Relaxed structures from a DFT study of an O vacancy holding one H in amorphous In-Al-Zn oxide (In:Al:Zn = 3:1:2)

They can include metastable forms and reference structures, such as a clean host or a free molecule. Learned potentials proposed many of the starting structures, and made any amorphous part.

A periodic cell (Al11HIn33O87Zn22, charge +1), relaxed in r2SCAN:
154
Lattice="12.4054 0 0 0 12.4054 0 0 0 12.4054" pbc="T T T"
O 2.581 7.211 0.074
O 5.186 9.661 0.111
Zn 0.943 5.992 0.164
In 7.587 1.591 0.433
O 8.413 4.184 0.429
O 2.195 4.49 0.5
In 4.036 5.786 0.459
O 11.74 9.329 0.695
O 3.712 0.356 0.758
In 10.451 4.727 0.751
In 6.679 8.347 0.911
Zn 0.722 3.015 0.997
In 9.889 10.309 1.091
Zn 10.467 1.111 1.177
In 5.359 11.508 1.177
In 3.143 8.941 1.416
O 12.052 6.509 1.502
In 3.887 2.52 1.608
O 7.698 6.556 1.649
O 6.083 2.422 1.702
O 11.244 2.838 1.663
O 4.743 7.505 1.786
O 0.857 11.576 1.826
In 6.843 4.456 1.989
O 8.743 1.79 2.188
O 4.565 4.572 2.186
O 1.892 2.101 2.267
O 10.215 11.913 2.375
O 9.86 8.471 2.506
O 3.982 10.604 2.546
In 2.607 12.322 2.602
O 9.977 5.384 2.737
In 12.126 8.429 2.683
Al 9.016 6.909 2.8
O 1.746 8.522 2.826
O 6.777 11.914 2.751
O 6.564 9.034 3.014
Zn 12.012 5.544 3.259
Zn 11.986 11.686 3.28
O 4.16 1.246 3.414
Zn 6.062 1.265 3.352
In 9.848 3.275 3.399
Al 5.254 7.914 3.456
In 8.757 0.362 3.758
Zn 0.835 2.43 3.848
Al 4.283 5.197 3.804
O 7.838 4.225 3.882
Al 6.877 10.541 3.872
O 11.944 3.844 4.104
O 2.632 5.699 4.15
O 5.547 6.369 4.193
O 11.637 9.962 4.153
O 12.083 7.062 4.375
O 8.539 10.755 4.383
O 0.002 0.742 4.469
O 8.694 7.273 4.523
Zn 2.235 7.609 4.459
O 4.06 8.491 4.6
O 2.359 11.688 4.623
O 9.855 1.77 4.792
In 9.739 9.132 4.779
O 7.088 1.58 4.937
O 4.551 3.867 4.915
In 3.899 10.472 5.103
Zn 3.919 2.005 5.166
Zn 6.481 3.535 5.187
O 5.915 10.824 5.287
O 2.018 2.498 5.491
In 8.592 5.557 5.639
H 10.144 4.618 5.818
Zn 11.026 0.772 5.945
Zn 0.077 9.878 5.922
In 1.409 0.411 6.027
Zn 11.768 3.907 6.009
In 2.581 4.643 5.979
O 1.424 8.438 6.146
Zn 5.423 6.827 6.209
O 6.678 5.17 6.363
In 12.18 7.046 6.449
O 10.792 8.632 6.559
O 4.997 1.691 6.783
O 0.666 5.153 6.788
O 3.657 6.351 6.832
O 12.138 11.557 6.798
In 7.127 1.112 6.986
Zn 6.515 10.188 7.05
O 8.419 9.741 7.109
O 9.323 0.433 7.154
O 11.808 2.396 7.165
O 3.422 10.645 7.203
O 5.459 8.54 7.372
O 8.859 6.186 7.738
Zn 9.16 8.099 7.744
In 2.893 8.601 7.708
O 8.029 2.889 7.808
O 3.035 3.661 7.794
O 1.707 0.699 8.031
Zn 1.331 2.603 8.107
O 6.321 11.918 8.143
In 9.97 2.236 8.2
Al 4.365 2.552 8.162
In 9.631 11.043 8.169
In 7.169 4.906 8.387
Zn 4.2 12.029 8.355
O 11.62 6.721 8.532
In 3.937 5.549 8.791
In 0.603 11.458 8.848
O 5.418 3.787 8.874
Zn 0.762 5.579 8.877
O 5.816 6.491 9.044
O 2.26 6.836 9.011
O 1.307 9.396 9.012
Al 5.702 8.233 9.122
O 3.973 1.359 9.345
O 11.211 10.457 9.348
Zn 11.721 8.569 9.43
O 11.14 1.078 9.669
O 10.341 3.797 9.665
O 1.225 3.881 9.715
In 9.95 5.971 9.681
O 9.473 8.149 9.753
O 6.869 9.439 9.807
O 4.137 8.691 9.895
O 8.789 11.852 9.96
In 6.719 11.662 10.243
O 8.023 5.045 10.31
O 4.528 11.485 10.418
In 11.996 2.8 10.617
In 1.989 8.121 10.654
O 1.344 11.97 10.733
Al 10.102 0.218 10.839
Zn 8.722 3.242 10.82
O 3.674 4.929 10.78
Al 8.148 8.675 10.804
O 7.03 2.257 10.929
In 5.506 3.608 10.974
O 0.049 7.434 10.994
In 3.062 0.716 11.146
Al 4.139 9.953 11.125
Al 2.404 3.694 11.281
O 7.155 7.387 11.498
O 1.361 2.191 11.636
O 9.562 1.635 11.803
O 3.867 2.656 11.861
O 9.718 6.332 11.883
O 12.082 4.399 11.983
Al 7.807 5.797 11.995
O 2.53 9.841 11.953
O 10.9 11.79 12.167
In 0.508 10.974 12.31
O 6.851 12.129 12.281
O 6.043 5.112 12.395
Zn 11.109 7.616 12.351
O 8.39 9.476 12.392

A periodic cell (Al11HIn33O87Zn22, charge +1), relaxed in HSE06:
154
Lattice="12.4054 0 0 0 12.4054 0 0 0 12.4054" pbc="T T T"
O 2.588 7.196 0.071
O 5.208 9.647 0.081
Zn 0.954 5.981 0.191
In 7.557 1.571 0.429
O 8.419 4.202 0.427
O 2.206 4.484 0.505
In 4.035 5.778 0.467
In 10.451 4.736 0.749
O 11.746 9.343 0.703
O 3.715 0.366 0.751
In 6.676 8.336 0.91
Zn 0.713 2.993 0.995
In 9.9 10.308 1.07
In 5.343 11.493 1.141
Zn 10.433 1.124 1.181
In 3.139 8.935 1.406
O 12.041 6.504 1.498
In 3.881 2.527 1.608
O 6.075 2.435 1.689
O 11.218 2.846 1.663
O 7.693 6.555 1.652
O 4.733 7.508 1.779
O 0.88 11.598 1.833
In 6.844 4.452 1.973
O 8.709 1.776 2.184
O 4.568 4.58 2.195
O 1.892 2.107 2.271
O 10.208 11.902 2.357
O 9.868 8.452 2.501
O 3.971 10.601 2.485
In 2.639 12.319 2.611
O 9.974 5.374 2.731
In 12.119 8.418 2.679
O 6.749 11.912 2.73
Al 9.014 6.896 2.794
O 1.73 8.514 2.79
O 6.545 9.032 2.998
Zn 6.061 1.267 3.341
Zn 11.988 5.534 3.269
Zn 11.982 11.684 3.268
O 4.159 1.283 3.404
In 9.829 3.264 3.393
Al 5.228 7.927 3.448
In 8.743 0.342 3.734
Al 4.287 5.207 3.812
Al 6.851 10.541 3.847
Zn 0.845 2.419 3.863
O 7.831 4.228 3.86
O 11.928 3.825 4.102
O 11.625 9.953 4.138
O 2.643 5.702 4.175
O 5.53 6.396 4.207
O 8.517 10.742 4.349
O 12.147 7.052 4.366
Zn 2.2 7.614 4.441
O 0.013 0.722 4.481
O 8.702 7.265 4.514
O 4.023 8.515 4.568
O 9.852 1.733 4.743
In 9.726 9.131 4.744
O 2.459 11.746 4.656
O 7.077 1.577 4.944
O 4.55 3.884 4.926
Zn 3.912 2.019 5.173
Zn 6.484 3.541 5.178
In 3.908 10.45 5.178
O 5.915 10.817 5.274
O 2.01 2.503 5.523
In 8.589 5.571 5.644
H 10.124 4.63 5.787
Zn 0.025 9.858 5.928
In 1.401 0.396 6.028
Zn 11.021 0.799 5.95
Zn 11.802 3.897 6.003
In 2.606 4.667 5.999
Zn 5.436 6.834 6.22
O 1.4 8.431 6.163
O 6.694 5.162 6.364
In 12.174 7.032 6.44
O 10.779 8.592 6.505
O 5.003 1.707 6.797
O 0.678 5.16 6.782
O 12.158 11.544 6.802
O 3.66 6.387 6.871
In 7.126 1.137 6.992
Zn 6.576 10.198 7.026
O 8.478 9.782 7.115
O 9.332 0.465 7.173
O 11.78 2.402 7.173
O 3.449 10.577 7.248
O 5.598 8.523 7.343
O 8.843 6.198 7.738
Zn 9.172 8.115 7.743
In 2.834 8.57 7.739
O 8.029 2.892 7.825
O 3.052 3.678 7.801
O 1.687 0.682 8.025
Zn 1.357 2.593 8.097
O 6.344 11.928 8.141
In 9.964 2.255 8.223
Al 4.369 2.556 8.177
In 9.642 11.088 8.184
In 7.161 4.907 8.39
Zn 4.23 12.005 8.377
O 11.606 6.715 8.523
In 3.939 5.557 8.815
O 5.418 3.788 8.896
Zn 0.756 5.582 8.876
In 0.615 11.445 8.857
O 5.809 6.487 9.048
O 2.255 6.831 9.043
O 1.295 9.389 9.036
Al 5.723 8.232 9.091
O 3.949 1.352 9.342
O 11.217 10.467 9.325
Zn 11.715 8.569 9.441
O 11.119 1.116 9.699
O 10.334 3.81 9.686
O 1.221 3.876 9.708
In 9.931 5.977 9.672
O 9.475 8.149 9.757
O 4.147 8.692 9.845
O 6.881 9.429 9.815
O 8.792 11.857 9.971
In 6.73 11.624 10.237
O 8.02 5.059 10.303
O 4.54 11.472 10.414
In 12.001 2.824 10.612
In 1.982 8.119 10.673
O 1.357 11.954 10.745
O 3.669 4.923 10.787
Al 8.155 8.665 10.813
Al 10.094 0.231 10.854
Zn 8.714 3.258 10.851
O 7.02 2.288 10.956
In 5.496 3.615 10.989
O 0.048 7.449 10.994
In 3.062 0.717 11.149
Al 4.155 9.931 11.1
Al 2.403 3.689 11.289
O 7.163 7.386 11.509
O 1.357 2.191 11.627
O 9.526 1.618 11.825
O 3.864 2.656 11.865
O 9.724 6.328 11.875
O 2.552 9.818 11.938
O 12.088 4.384 12.004
Al 7.812 5.798 11.992
O 10.908 11.786 12.155
In 0.511 10.997 12.33
O 6.829 12.126 12.259
O 6.037 5.117 12.397
Zn 11.119 7.611 12.356
O 8.401 9.468 12.396

A periodic cell (Al11In33O88Zn22), relaxed in r2SCAN:
154
Lattice="12.4054 0 0 0 12.4054 0 0 0 12.4054" pbc="T T T"
O 5.958 5.104 0.016
Zn 10.98 7.633 0.008
O 8.425 9.47 0.021
O 2.548 7.238 0.105
O 5.27 9.777 0.145
O 1.795 4.524 0.264
In 3.933 5.751 0.401
In 7.72 1.889 0.473
O 8.259 4.129 0.559
In 10.354 4.558 0.65
O 11.761 9.341 0.726
O 3.77 0.308 0.772
Zn 0.851 2.841 0.927
In 6.705 8.376 0.894
Zn 10.539 1.137 1.226
In 9.907 10.323 1.151
O 11.406 2.861 1.336
In 5.48 11.555 1.258
O 12.058 6.516 1.48
In 3.187 8.922 1.483
In 3.978 2.385 1.6
O 7.691 6.571 1.665
O 4.771 7.521 1.698
O 6.151 2.506 1.82
O 0.916 11.513 1.877
O 4.201 4.441 2.048
O 1.976 1.997 2.249
In 6.789 4.605 2.185
O 8.935 1.86 2.309
O 9.94 8.43 2.471
O 10.293 11.906 2.462
O 4.09 10.54 2.63
In 2.672 12.247 2.63
O 9.984 5.293 2.681
Al 9.091 6.86 2.727
In 12.235 8.377 2.679
O 6.872 11.829 2.805
O 1.861 8.505 2.964
O 6.637 8.949 3.034
Zn 12.024 5.463 3.161
Zn 12.065 11.634 3.341
O 4.256 1.136 3.431
Zn 6.178 1.269 3.375
Al 5.416 7.695 3.359
In 9.792 3.36 3.741
Al 4.224 5.038 3.685
O 5.683 6.006 3.663
In 8.854 0.315 3.846
Zn 0.975 2.34 3.869
Al 6.96 10.454 3.92
O 12.052 3.735 3.957
O 7.795 4.213 4.068
O 2.664 5.647 4.174
O 11.726 9.89 4.166
O 12.15 6.967 4.35
O 8.758 7.252 4.443
O 8.62 10.669 4.434
O 0.268 0.632 4.498
Zn 2.27 7.512 4.566
O 2.421 11.474 4.58
O 4.356 8.202 4.699
In 9.829 9.054 4.708
O 7.228 1.248 4.912
O 4.627 3.821 4.902
O 10.002 1.651 4.992
In 3.999 10.289 4.999
Zn 3.992 1.962 5.136
O 5.978 10.664 5.343
O 2.12 2.434 5.529
Zn 6.488 3.792 5.524
In 8.544 5.698 5.728
O 10.073 4.322 5.8
Zn 12.016 3.913 5.887
Zn 11.392 0.775 5.986
In 2.674 4.596 5.998
Zn 0.062 9.85 5.987
In 1.705 0.166 6.125
O 1.456 8.435 6.191
Zn 5.253 7.154 6.308
O 6.553 5.703 6.397
In 12.173 7.001 6.439
O 10.79 8.582 6.536
O 4.939 1.665 6.818
O 0.767 5.183 6.776
O 3.631 6.297 6.84
O 12.23 11.56 6.826
In 7 1.055 6.945
O 11.912 2.386 7.102
O 3.33 10.829 7.106
In 9.703 2.702 7.211
O 7.588 3.199 7.157
Zn 6.511 10.217 7.188
O 8.393 9.767 7.288
O 9.061 0.645 7.375
O 5.199 8.74 7.57
O 3.051 3.668 7.834
O 8.89 6.224 7.816
In 2.809 8.832 7.823
Zn 9.244 8.147 7.871
Zn 1.336 2.586 8.003
O 1.78 0.688 8.108
Al 4.403 2.613 8.195
O 6.252 11.939 8.243
In 9.5 11.226 8.254
In 7.101 5.18 8.421
Zn 4.167 12.113 8.391
O 11.629 6.718 8.548
In 3.892 5.622 8.807
O 5.437 3.895 8.881
Zn 0.8 5.626 8.855
O 2.253 6.956 9.047
In 0.406 11.652 8.986
O 10.054 3.512 9.13
O 1.242 9.511 9.111
O 5.725 6.625 9.16
Al 5.615 8.357 9.286
O 11.103 10.419 9.269
O 4.047 1.462 9.425
Zn 11.665 8.568 9.444
O 1.148 3.89 9.619
O 11.353 0.8 9.749
In 10.065 5.801 9.825
O 9.515 8.062 9.865
O 6.867 9.486 9.893
O 4.07 8.798 10.061
O 8.765 11.852 10.124
In 11.808 2.761 10.325
Zn 8.625 3.03 10.342
O 8.046 4.993 10.349
In 6.698 11.832 10.375
O 4.514 11.57 10.478
In 1.961 8.228 10.714
O 3.588 4.912 10.755
Al 8.158 8.66 10.834
O 1.423 11.892 10.802
Al 10.124 0.248 10.893
O 6.963 2.222 10.864
In 5.443 3.597 10.985
O 0.013 7.497 11.071
In 3.034 0.762 11.158
Al 2.259 3.692 11.156
O 11.362 4.609 11.212
Al 4.119 10.076 11.256
O 1.248 2.183 11.475
O 7.127 7.376 11.507
O 9.597 1.759 11.7
O 3.757 2.701 11.899
Al 7.755 5.761 12.048
O 9.578 6.362 12.085
O 2.544 9.883 12.105
O 10.88 11.847 12.276
Zn 0.811 6.122 12.404
In 0.505 10.99 12.368
O 6.916 12.356 12.399

A periodic cell (Al11HIn33O87Zn22, net moment 1 μB), relaxed in r2SCAN:
154
Lattice="12.4054 0 0 0 12.4054 0 0 0 12.4054" pbc="T T T"
O 2.641 7.253 0.041
O 6.8 0.141 0.067
Zn 0.919 6.194 0.135
O 5.332 9.783 0.091
O 1.718 4.488 0.284
In 4.038 5.796 0.385
In 7.707 2.001 0.531
O 11.751 9.301 0.544
O 8.348 4.189 0.634
O 3.703 0.316 0.742
In 10.489 4.821 0.753
Zn 0.752 2.868 0.942
In 6.747 8.412 0.921
Zn 10.51 1.134 1.201
In 9.918 10.3 1.153
In 5.418 11.55 1.247
In 3.174 8.904 1.436
O 11.302 2.932 1.524
In 3.921 2.417 1.564
O 12.071 6.362 1.553
O 4.814 7.519 1.662
O 7.723 6.635 1.79
O 6.159 2.648 1.862
O 0.899 11.424 1.885
O 4.072 4.458 1.996
O 1.9 1.984 2.223
O 8.898 1.827 2.32
In 6.934 4.654 2.272
O 9.977 8.47 2.355
O 10.27 11.917 2.463
In 12.123 8.359 2.623
O 4.019 10.507 2.564
In 2.644 12.24 2.625
O 10.025 5.411 2.832
Al 9.133 6.994 2.817
O 1.767 8.434 2.824
O 6.811 11.83 2.803
O 6.655 8.956 3.029
O 4.246 1.189 3.321
Zn 6.16 1.28 3.31
Zn 12.154 5.48 3.28
Al 5.485 7.637 3.311
Zn 12.029 11.582 3.342
In 9.919 3.303 3.507
Al 4.215 4.98 3.65
O 5.713 5.915 3.593
In 8.841 0.336 3.876
Zn 0.948 2.324 3.862
Al 6.891 10.468 3.931
O 12.006 3.757 4.104
O 8.03 4.243 4.174
O 2.654 5.58 4.159
O 11.642 9.859 4.202
O 0.009 7.013 4.426
O 0.278 0.6 4.455
Zn 2.107 7.43 4.478
O 8.87 7.443 4.546
O 8.552 10.736 4.47
O 4.455 8.091 4.641
O 2.635 11.664 4.633
O 4.695 3.77 4.849
O 7.206 1.33 4.862
O 10.025 1.741 5.004
Zn 3.992 1.938 5.066
In 3.843 10.091 5.088
In 9.783 9.264 5.189
O 5.864 10.64 5.332
O 2.113 2.438 5.489
Zn 6.562 3.797 5.468
In 8.713 5.752 5.741
Zn 11.419 0.692 5.928
O 2.037 8.853 5.881
Zn 0.309 9.783 5.877
Zn 11.984 3.771 6.013
In 2.612 4.549 5.987
In 1.775 0.199 6.189
H 10.124 4.244 6.156
Zn 5.257 7.054 6.201
O 6.681 5.687 6.336
In 11.634 6.692 6.367
O 11.196 8.73 6.722
O 4.872 1.595 6.787
O 0.698 5.143 6.791
O 3.708 6.121 6.798
O 12.359 11.537 6.769
In 6.93 1.017 6.861
O 8.474 9.684 7.096
Zn 6.466 10.182 7.124
O 9.006 0.533 7.241
O 11.9 2.256 7.159
In 9.675 2.55 7.218
O 7.592 3.136 7.154
O 3.369 10.894 7.218
O 5.213 8.653 7.479
O 3.009 3.602 7.849
In 2.851 8.898 7.846
O 8.835 6.252 7.929
Zn 1.304 2.606 8.099
O 1.774 0.739 8.189
Al 4.376 2.56 8.162
Zn 8.652 8.141 8.237
In 9.295 11.213 8.321
O 6.339 11.92 8.253
In 7.09 5.067 8.377
Zn 4.229 12.076 8.436
O 11.563 6.665 8.543
O 5.418 3.833 8.842
In 3.852 5.565 8.781
Zn 11.598 8.692 8.83
Zn 0.798 5.718 8.869
In 0.33 11.693 8.944
O 2.3 7.017 8.962
O 1.131 9.486 9.029
O 10.038 3.47 9.066
O 5.704 6.497 9.141
Al 5.637 8.222 9.17
O 10.987 10.508 9.233
O 4.199 1.426 9.46
O 7.163 9.046 9.5
O 1.108 3.951 9.649
O 11.276 0.808 9.75
In 10.077 5.76 9.831
O 9.66 8.082 10.02
O 4.156 8.829 9.963
O 8.624 11.955 10.154
In 11.789 2.745 10.31
In 6.578 0.078 10.395
Zn 8.71 3.059 10.415
O 8.041 4.948 10.351
O 4.559 11.596 10.499
In 1.898 8.239 10.663
O 6.96 2.228 10.798
O 3.561 4.917 10.759
O 1.378 11.884 10.756
Al 10.067 0.238 10.903
In 5.397 3.606 10.945
Al 8.192 8.589 10.888
O 0.142 7.205 11.046
In 2.988 0.748 11.134
Al 2.209 3.714 11.182
O 11.178 4.484 11.224
Al 4.181 10.06 11.207
O 1.192 2.181 11.478
O 7.12 7.354 11.564
O 9.552 1.744 11.744
O 3.722 2.689 11.855
Zn 10.942 7.804 11.92
Al 7.774 5.729 12.026
O 2.575 9.867 12.006
O 9.572 6.417 12.071
In 0.502 10.988 12.345
O 10.858 11.863 12.281
O 6.005 5.055 12.391
O 8.392 9.532 12.392

A periodic cell (Al11HIn33O87Zn22, net moment 1 μB), relaxed in HSE06:
154
Lattice="12.4054 0 0 0 12.4054 0 0 0 12.4054" pbc="T T T"
O 2.653 7.238 0.042
O 6.801 0.139 0.056
Zn 0.944 6.175 0.14
O 5.365 9.782 0.054
O 1.695 4.464 0.263
In 4.061 5.802 0.372
In 7.686 1.99 0.532
O 8.324 4.172 0.62
O 11.808 9.356 0.647
O 3.718 0.339 0.744
In 10.444 4.735 0.725
Zn 0.757 2.834 0.917
In 6.757 8.412 0.906
In 9.933 10.297 1.133
Zn 10.485 1.129 1.189
In 5.415 11.54 1.209
In 3.172 8.9 1.431
O 11.303 2.911 1.501
O 12.03 6.425 1.508
In 3.912 2.429 1.568
O 4.815 7.533 1.644
O 7.719 6.622 1.784
O 6.157 2.665 1.865
O 0.918 11.5 1.894
O 4.05 4.471 1.982
O 1.905 1.991 2.223
O 8.885 1.827 2.318
In 6.943 4.654 2.276
O 10.001 8.425 2.291
O 10.26 11.905 2.448
O 4.016 10.519 2.5
In 2.686 12.237 2.638
In 12.137 8.401 2.691
O 10.013 5.378 2.788
Al 9.14 6.977 2.792
O 1.776 8.45 2.828
O 6.786 11.824 2.78
O 6.653 8.952 3.005
O 4.236 1.224 3.328
Zn 6.147 1.271 3.309
Zn 12.068 5.512 3.261
Al 5.474 7.648 3.296
Zn 12.026 11.598 3.335
In 9.898 3.283 3.529
Al 4.212 4.99 3.634
O 5.706 5.924 3.567
In 8.827 0.315 3.854
Zn 0.943 2.328 3.851
Al 6.871 10.466 3.909
O 11.979 3.763 4.077
O 8.026 4.251 4.169
O 2.674 5.601 4.174
O 11.617 9.879 4.221
O 12.401 7.018 4.423
O 8.541 10.713 4.434
O 0.283 0.599 4.48
Zn 2.111 7.445 4.483
O 8.902 7.434 4.52
O 4.455 8.109 4.633
O 2.696 11.677 4.659
O 4.69 3.791 4.84
O 7.205 1.273 4.856
O 10.014 1.705 4.971
Zn 3.977 1.964 5.082
In 9.759 9.265 5.203
In 3.847 10.084 5.185
O 5.865 10.628 5.32
O 2.094 2.474 5.494
Zn 6.549 3.834 5.478
In 8.707 5.762 5.734
Zn 11.393 0.695 5.945
O 2.027 8.85 5.92
Zn 0.273 9.761 5.921
Zn 12.035 3.756 5.983
In 2.634 4.577 5.99
H 10.075 4.206 6.13
In 1.728 0.197 6.154
Zn 5.25 7.065 6.203
O 6.682 5.697 6.331
In 11.604 6.682 6.374
O 11.156 8.704 6.72
O 4.889 1.621 6.791
O 0.705 5.159 6.763
O 3.708 6.136 6.83
O 12.346 11.531 6.78
In 6.944 1.043 6.859
O 11.892 2.266 7.147
O 7.585 3.141 7.146
O 8.48 9.717 7.097
Zn 6.478 10.201 7.12
In 9.673 2.576 7.222
O 9.02 0.557 7.253
O 3.403 10.839 7.257
O 5.26 8.652 7.468
O 3.026 3.619 7.84
O 8.825 6.247 7.89
In 2.825 8.886 7.892
O 1.764 0.707 8.146
Zn 1.337 2.584 8.072
Al 4.385 2.575 8.168
Zn 8.63 8.144 8.217
In 9.308 11.234 8.318
O 6.348 11.955 8.251
In 7.096 5.083 8.378
Zn 4.236 12.085 8.439
O 11.573 6.64 8.552
In 3.865 5.577 8.801
Zn 0.816 5.694 8.818
O 5.429 3.841 8.856
Zn 11.553 8.661 8.93
O 2.3 7.012 8.998
In 0.334 11.683 8.956
O 10.036 3.443 9.071
O 5.71 6.505 9.14
O 1.116 9.473 9.059
Al 5.649 8.231 9.159
O 10.985 10.523 9.224
O 4.154 1.438 9.451
O 7.169 9.044 9.515
O 1.111 3.93 9.626
O 11.299 0.814 9.77
In 10.088 5.817 9.869
O 9.639 8.047 9.947
O 4.161 8.842 9.932
O 8.634 11.968 10.142
In 11.794 2.758 10.277
O 8.065 4.964 10.341
In 6.598 0.072 10.394
Zn 8.709 3.065 10.423
O 4.572 11.607 10.505
In 1.871 8.236 10.689
O 6.95 2.227 10.802
O 3.559 4.908 10.758
O 1.391 11.872 10.768
Al 10.076 0.242 10.901
In 5.389 3.595 10.947
Al 8.224 8.561 10.88
In 2.993 0.75 11.145
O 0.109 7.258 11.106
Al 2.21 3.702 11.17
O 11.166 4.475 11.212
Al 4.194 10.056 11.19
O 1.203 2.17 11.45
O 7.137 7.347 11.568
O 9.53 1.727 11.757
O 3.726 2.691 11.859
Al 7.771 5.721 12.021
O 2.596 9.848 12
O 9.574 6.398 12.086
Zn 11.043 7.667 12.299
O 10.865 11.853 12.269
O 6 5.053 12.365
O 8.424 9.508 12.383
In 0.516 11.021 12.373

A periodic cell (Al11HIn33O87Zn22, charge -1), relaxed in r2SCAN:
154
Lattice="12.4054 0 0 0 12.4054 0 0 0 12.4054" pbc="T T T"
O 5.988 5.071 0.027
O 2.635 7.254 0.036
O 8.334 9.576 0.016
O 6.799 0.114 0.06
Zn 0.901 6.189 0.131
O 5.285 9.775 0.082
O 1.764 4.504 0.288
In 4 5.773 0.417
In 7.698 1.98 0.538
O 11.764 9.298 0.506
O 3.706 0.325 0.747
O 8.35 4.181 0.653
In 10.49 4.838 0.772
Zn 0.761 2.896 0.942
In 6.699 8.407 0.902
In 9.927 10.292 1.125
Zn 10.514 1.145 1.202
In 5.412 11.54 1.245
In 3.164 8.909 1.423
O 11.314 2.935 1.528
In 3.926 2.421 1.568
O 12.085 6.315 1.573
O 7.72 6.623 1.709
O 4.787 7.51 1.675
O 6.156 2.634 1.864
O 0.903 11.437 1.868
O 4.08 4.45 2.04
O 1.901 1.995 2.217
O 8.896 1.826 2.311
In 6.939 4.641 2.281
O 9.993 8.45 2.28
O 10.273 11.909 2.431
O 4.004 10.515 2.547
In 12.117 8.332 2.598
In 2.64 12.249 2.634
O 9.998 5.442 2.834
Al 9.094 7.023 2.777
O 1.759 8.434 2.809
O 6.8 11.836 2.805
O 6.613 8.983 2.981
O 4.239 1.204 3.332
Zn 6.151 1.284 3.332
Zn 12.11 5.485 3.328
Al 5.48 7.647 3.316
Zn 12.025 11.575 3.323
In 9.904 3.294 3.539
O 5.737 5.929 3.596
Al 4.244 4.985 3.689
In 8.834 0.312 3.844
Zn 0.933 2.344 3.847
Al 6.888 10.462 3.923
O 11.983 3.751 4.13
O 8.041 4.244 4.167
O 2.677 5.589 4.178
O 11.627 9.854 4.174
O 0.308 0.593 4.427
O 0.005 7.033 4.43
O 8.689 7.569 4.433
Zn 2.055 7.423 4.476
O 8.55 10.726 4.455
O 2.668 11.668 4.64
O 4.482 8.096 4.662
O 7.218 1.317 4.865
O 10.052 1.65 4.938
O 4.755 3.781 4.875
Zn 4.01 1.973 5.076
In 3.851 10.084 5.117
In 9.768 9.245 5.177
O 5.877 10.634 5.332
O 2.121 2.46 5.461
Zn 6.626 3.842 5.501
In 8.796 5.886 5.717
Zn 11.417 0.662 5.905
O 2.049 8.854 5.868
Zn 0.303 9.751 5.851
In 2.566 4.57 6.001
In 1.76 0.235 6.148
Zn 11.955 3.716 6.062
H 10.199 3.956 6.219
Zn 5.294 7.048 6.206
O 6.768 5.731 6.349
In 11.44 6.618 6.331
O 11.197 8.728 6.697
O 12.389 11.527 6.742
O 4.861 1.576 6.799
O 0.648 5.145 6.779
O 3.743 6.1 6.793
In 6.933 1.026 6.863
O 8.473 9.681 7.114
Zn 6.46 10.186 7.135
O 11.983 2.16 7.187
O 7.582 3.118 7.193
O 3.416 10.849 7.221
O 9.015 0.535 7.25
In 9.695 2.528 7.274
O 5.238 8.637 7.483
O 3.008 3.595 7.841
In 2.854 8.879 7.839
Zn 1.331 2.565 8.118
O 8.807 6.286 8.141
O 1.86 0.694 8.171
Al 4.385 2.567 8.164
Zn 8.655 8.168 8.294
In 9.308 11.21 8.319
O 6.34 11.929 8.253
In 7.103 5.073 8.396
Zn 4.193 12.107 8.416
O 11.534 6.678 8.555
O 5.416 3.844 8.842
In 3.856 5.564 8.781
Zn 0.771 5.716 8.817
Zn 11.615 8.701 8.766
O 2.292 7.004 8.939
In 0.362 11.697 8.92
O 1.144 9.482 9.024
O 10.048 3.454 9.122
O 5.698 6.498 9.158
Al 5.636 8.221 9.179
O 11.024 10.526 9.188
O 4.209 1.442 9.469
O 7.138 9.086 9.521
O 1.121 3.954 9.644
O 11.296 0.812 9.758
In 10.072 5.736 9.866
O 4.142 8.824 9.954
O 9.681 8.23 10.095
O 8.635 11.951 10.151
In 11.81 2.747 10.323
In 6.575 0.068 10.386
O 7.971 4.887 10.413
Zn 8.704 3.05 10.457
O 4.547 11.599 10.492
In 1.892 8.216 10.65
O 1.391 11.908 10.745
O 6.948 2.204 10.811
O 3.573 4.928 10.756
Al 10.079 0.237 10.899
Al 8.171 8.649 10.909
In 5.435 3.644 10.951
O 0.145 7.186 11.046
In 3.007 0.763 11.142
Al 2.232 3.725 11.176
Al 4.151 10.064 11.188
O 11.216 4.476 11.259
O 1.218 2.197 11.485
O 7.125 7.368 11.547
O 9.551 1.725 11.76
Zn 10.916 7.87 11.797
O 3.751 2.707 11.858
O 9.58 6.402 12.016
O 2.548 9.864 11.988
Al 7.767 5.744 12.061
In 0.514 10.989 12.326
O 10.873 11.848 12.26
